Computed values

| formula | method | d(Ti–N) in the adsorbate [Å] | d(N–H) in the adsorbate [Å] |
|---|---|---|---|
| N/Ti-terminated TiN(100) with adsorbed Ti(HCl)(NH2)Cl2 | rev-vdW-DF2 | 2.02 | 1.02 |